- AgZn (#123): r2SCAN formation enthalpy -0.03 eV per atom [measured: AgZn (β-brass (B2), Pm-3m): formation enthalpy -6.27 kJ/mol, or -0.0325 eV/atom (298 K)]
- LuTiNbO6 (#1): HSE06 formation enthalpy -3.11 eV per atom
- NaLi2H3 (#71): r²SCANh formation enthalpy -0.38 eV per atom
- BaSn(PO4)2 (#12): r²SCAN+rVV10 formation enthalpy -2.64 eV per atom
- Li14P2O3N6 (P-3): r²SCAN+rVV10 formation enthalpy -1.31 eV per atom
- KNaZnPb (P21/m): r²SCAN+rVV10 formation enthalpy -0.17 eV per atom
- Ra3Ba (#221): PBEsol formation enthalpy 0.01 eV per atom
- K2SrNb2O7 (#139): HSE06 formation enthalpy -2.71 eV per atom